Relaxed structures from a DFT study of these cases:
- atomic P on the Nb(110) surface; 1.6 P atoms/nm²
- subsurface interstitial P under the Nb(110) surface; 1.6 P atoms/nm²
- inward diffusion of P at the Nb(110) surface; 1.6 P atoms/nm²
- outward diffusion of P at the Nb(110) surface; 1.6 P atoms/nm²
- the transition state for diffusion of P into the Nb(110) surface; 1.6 P atoms/nm²

They can include metastable forms, forms that only their symmetry keeps from distorting, and reference structures, such as a clean host or a free molecule. Many lattices were held, and may come from another functional. Learned potentials proposed many of the starting structures, and made any amorphous part.

A slab (48 Nb and 1 P atoms), relaxed in rev-vdW-DF2 with the first 16 atoms held:
49
Lattice="8.0564 0 0 -2.6855 7.5957 0 0 0 25.1" pbc="T T F"
Nb 4.028 0 5.5
Nb 6.714 0.949 5.5
Nb 1.343 1.899 5.5
Nb 4.028 2.848 5.5
Nb -1.343 3.798 5.5
Nb 1.343 4.747 5.5
Nb 4.028 5.697 5.5
Nb -1.343 6.646 5.5
Nb 0 0 7.826
Nb 2.686 0.949 7.826
Nb 5.371 1.899 7.826
Nb 0 2.848 7.826
Nb 2.686 3.798 7.826
Nb 5.371 4.747 7.826
Nb 0 5.697 7.826
Nb 2.686 6.646 7.826
Nb 4.022 2.853 10.146
Nb -1.336 6.642 10.146
Nb 4.029 0.002 10.15
Nb 6.714 0.949 10.163
Nb 1.343 1.897 10.15
Nb 6.712 3.797 10.15
Nb 1.343 4.747 10.156
Nb 4.031 5.697 10.15
Nb 8.052 0.002 12.482
Nb 2.687 0.948 12.477
Nb 5.378 1.893 12.482
Nb 0.006 2.854 12.477
Nb 2.683 3.798 12.464
Nb 5.372 4.746 12.477
Nb 0.004 5.693 12.464
Nb 2.681 6.637 12.477
Nb 4.042 0.002 14.81
Nb 6.716 0.947 14.848
Nb 1.333 1.891 14.81
Nb 4.048 2.833 14.772
Nb 6.715 3.782 14.809
Nb 1.345 4.744 14.813
Nb 4.031 5.706 14.81
Nb -1.359 6.656 14.772
Nb 2.688 0.946 16.995
Nb 2.776 3.732 17.046
Nb 5.372 4.744 16.995
Nb -0.087 5.756 17.046
Nb 8.028 0.018 17.089
Nb 5.404 1.875 17.089
Nb 0.029 2.883 17.167
Nb 2.661 6.606 17.168
P 1.345 4.745 18.731

A slab (48 Nb and 1 P atoms), relaxed in rev-vdW-DF2 with the first 16 atoms held:
49
Lattice="8.0564 0 0 -2.6855 7.5957 0 0 0 25.1" pbc="T T F"
Nb 4.028 0 5.5
Nb 6.714 0.949 5.5
Nb 1.343 1.899 5.5
Nb 4.028 2.848 5.5
Nb -1.343 3.798 5.5
Nb 1.343 4.747 5.5
Nb 4.028 5.697 5.5
Nb -1.343 6.646 5.5
Nb 0 0 7.826
Nb 2.686 0.949 7.826
Nb 5.371 1.899 7.826
Nb 0 2.848 7.826
Nb 2.686 3.798 7.826
Nb 5.371 4.747 7.826
Nb 0 5.697 7.826
Nb 2.686 6.646 7.826
Nb 1.289 1.823 10.119
Nb 4.084 2.825 10.083
Nb 1.302 4.792 10.083
Nb 4.021 0.026 10.161
Nb 6.705 0.932 10.216
Nb -1.315 3.8 10.161
Nb 4.033 5.703 10.18
Nb -1.356 6.632 10.216
Nb 2.449 3.464 12.125
Nb 0.02 0.027 12.635
Nb 2.693 0.848 12.572
Nb 5.369 1.972 12.579
Nb -0.098 2.821 12.572
Nb 5.479 4.806 12.551
Nb 0.07 5.719 12.579
Nb 2.706 6.767 12.551
P 3.389 4.792 13.727
Nb 4.101 0.05 15.021
Nb 6.783 1.123 15.032
Nb 1.408 1.991 14.967
Nb 4.099 2.897 15.048
Nb -1.318 3.883 15.021
Nb 1.366 4.83 15.048
Nb -1.201 6.769 15.032
Nb 4.276 6.047 15.44
Nb 2.771 1.087 17.292
Nb 5.473 1.986 17.333
Nb 0.102 2.974 17.292
Nb 2.757 3.899 17.279
Nb 0.049 5.822 17.333
Nb 0.165 0.232 17.352
Nb 5.505 4.739 17.401
Nb 2.634 6.769 17.402

A slab (48 Nb and 1 P atoms), relaxed in rev-vdW-DF2 with the first 16 atoms held:
49
Lattice="8.0564 0 0 -2.6855 7.5957 0 0 0 25.1" pbc="T T F"
Nb 4.028 0 5.5
Nb 6.714 0.949 5.5
Nb 1.343 1.899 5.5
Nb 4.028 2.848 5.5
Nb -1.343 3.798 5.5
Nb 1.343 4.747 5.5
Nb 4.028 5.697 5.5
Nb -1.343 6.646 5.5
Nb 0 0 7.826
Nb 2.686 0.949 7.826
Nb 5.371 1.899 7.826
Nb 0 2.848 7.826
Nb 2.686 3.798 7.826
Nb 5.371 4.747 7.826
Nb 0 5.697 7.826
Nb 2.686 6.646 7.826
Nb 1.347 1.9 10.15
Nb 1.348 4.748 10.137
Nb 4.029 5.702 10.15
Nb -1.344 6.648 10.137
Nb 4.035 0.01 10.158
Nb 6.713 0.954 10.172
Nb 4.034 2.851 10.172
Nb 6.711 3.791 10.16
Nb -0.009 5.68 12.427
Nb -0.001 0.016 12.453
Nb 2.697 0.952 12.476
Nb 0.013 2.846 12.475
Nb 2.702 3.801 12.454
Nb 5.367 4.759 12.475
Nb 2.686 6.658 12.478
Nb 5.387 1.922 12.564
Nb 1.405 1.883 14.781
Nb -1.284 3.874 14.846
Nb 1.391 4.707 14.766
Nb 3.996 5.746 14.783
Nb -1.395 6.673 14.766
Nb 1.266 7.485 14.771
Nb 6.68 1.033 14.898
Nb 4.123 2.846 14.896
P 4.868 1.192 16.743
Nb 7.889 0.177 17.115
Nb 0.428 2.866 17.102
Nb 2.918 3.698 17.116
Nb 5.256 5.149 17.104
Nb -0.067 5.584 17.127
Nb 2.498 0.706 17.159
Nb 2.529 6.391 17.159
Nb 6.096 2.913 17.787

A slab (48 Nb and 1 P atoms), relaxed in rev-vdW-DF2 with the first 16 atoms held:
49
Lattice="8.0564 0 0 -2.6855 7.5957 0 0 0 25.1" pbc="T T F"
Nb 4.028 0 5.5
Nb 6.714 0.949 5.5
Nb 1.343 1.899 5.5
Nb 4.028 2.848 5.5
Nb -1.343 3.798 5.5
Nb 1.343 4.747 5.5
Nb 4.028 5.697 5.5
Nb -1.343 6.646 5.5
Nb 0 0 7.826
Nb 2.686 0.949 7.826
Nb 5.371 1.899 7.826
Nb 0 2.848 7.826
Nb 2.686 3.798 7.826
Nb 5.371 4.747 7.826
Nb 0 5.697 7.826
Nb 2.686 6.646 7.826
Nb 1.356 4.733 10.115
Nb -1.359 6.653 10.116
Nb 6.695 0.958 10.167
Nb 1.342 1.896 10.164
Nb 4.044 2.833 10.167
Nb -1.334 3.809 10.167
Nb 4.027 5.694 10.164
Nb 1.331 7.577 10.168
Nb 7.975 0.049 12.427
Nb 2.764 3.733 12.427
Nb -0.002 5.688 12.407
Nb 2.672 0.923 12.514
Nb 5.369 1.891 12.536
Nb 0.009 2.859 12.513
Nb 5.383 4.756 12.514
Nb 2.669 6.621 12.514
P -0.003 5.686 14.821
Nb 4.048 0.022 14.918
Nb 6.637 0.994 14.913
Nb 1.34 1.888 14.932
Nb 4.102 2.786 14.913
Nb 6.688 3.754 14.919
Nb 1.827 4.393 14.906
Nb 4.025 5.686 14.933
Nb -1.832 6.98 14.906
Nb 2.679 0.911 17.214
Nb 5.374 1.895 17.242
Nb -0.007 2.85 17.214
Nb 5.387 4.74 17.211
Nb 0.002 5.694 17.239
Nb 2.656 6.62 17.212
Nb 2.798 3.718 17.35
Nb 7.954 0.078 17.351

A slab (48 Nb and 1 P atoms), relaxed in rev-vdW-DF2 with the first 16 atoms held:
49
Lattice="8.0564 0 0 -2.6855 7.5957 0 0 0 25.1" pbc="T T F"
Nb 4.028 0 5.5
Nb 6.714 0.949 5.5
Nb 1.343 1.899 5.5
Nb 4.028 2.848 5.5
Nb -1.343 3.798 5.5
Nb 1.343 4.747 5.5
Nb 4.028 5.697 5.5
Nb -1.343 6.646 5.5
Nb 0 0 7.826
Nb 2.686 0.949 7.826
Nb 5.371 1.899 7.826
Nb 0 2.848 7.826
Nb 2.686 3.798 7.826
Nb 5.371 4.747 7.826
Nb 0 5.697 7.826
Nb 2.686 6.646 7.826
Nb 4.034 0 10.149
Nb 6.723 0.945 10.147
Nb 1.351 1.907 10.152
Nb 4.032 2.853 10.15
Nb 6.713 3.793 10.169
Nb 1.337 4.746 10.161
Nb 4.022 5.691 10.155
Nb -1.345 6.642 10.15
Nb 0.003 0.013 12.446
Nb 2.691 0.946 12.449
Nb 5.407 1.898 12.468
Nb 0.031 2.867 12.502
Nb 2.681 3.769 12.512
Nb 5.376 4.733 12.486
Nb 0.02 5.677 12.488
Nb 2.7 6.6 12.478
Nb 4.166 0.014 14.678
Nb -1.307 6.605 14.708
Nb 6.837 0.926 14.841
Nb 4.059 2.771 14.818
Nb 6.729 3.741 14.836
Nb 4.067 5.608 14.8
Nb 1.391 1.85 14.852
Nb 1.356 4.782 14.976
P -0.536 5.414 16.787
Nb 2.959 0.3 16.989
Nb 3.03 6.622 17.035
Nb 5.468 1.824 17.132
Nb 0.032 2.852 17.142
Nb 2.763 3.491 17.105
Nb -2.413 7.487 17.07
Nb 5.259 4.528 17.178
Nb 1.284 5.261 18.338

A slab (48 Nb and 1 P atoms), relaxed in rev-vdW-DF2 with the first 16 atoms held:
49
Lattice="8.0564 0 0 -2.6855 7.5957 0 0 0 25.1" pbc="T T F"
Nb 4.028 0 5.5
Nb 6.714 0.949 5.5
Nb 1.343 1.899 5.5
Nb 4.028 2.848 5.5
Nb -1.343 3.798 5.5
Nb 1.343 4.747 5.5
Nb 4.028 5.697 5.5
Nb -1.343 6.646 5.5
Nb 0 0 7.826
Nb 2.686 0.949 7.826
Nb 5.371 1.899 7.826
Nb 0 2.848 7.826
Nb 2.686 3.798 7.826
Nb 5.371 4.747 7.826
Nb 0 5.697 7.826
Nb 2.686 6.646 7.826
Nb 6.715 0.947 10.136
Nb 4.025 2.849 10.136
Nb 1.341 1.901 10.151
Nb -1.338 3.805 10.158
Nb 1.341 4.75 10.172
Nb 4.031 5.696 10.151
Nb -1.339 6.645 10.172
Nb 1.337 7.587 10.16
Nb 5.355 1.877 12.427
Nb 2.675 0.955 12.475
Nb -0.005 2.854 12.477
Nb 2.68 3.808 12.453
Nb 5.378 4.744 12.477
Nb 2.694 6.639 12.475
Nb -2.675 7.594 12.453
Nb 0.012 5.714 12.564
Nb 4.077 0.069 14.845
Nb 6.753 0.9 14.765
Nb 1.302 1.94 14.781
Nb 3.969 2.869 14.765
Nb 6.63 3.68 14.771
Nb 4.081 5.673 14.781
Nb 1.303 4.824 14.895
Nb -1.257 6.634 14.896
P -0.504 4.984 16.744
Nb 2.556 1.344 17.1
Nb 5.29 1.782 17.125
Nb 2.51 3.969 17.115
Nb 3.1 6.655 17.1
Nb -2.467 7.487 17.115
Nb -0.169 2.584 17.157
Nb 5.178 4.499 17.158
Nb 0.715 6.71 17.793
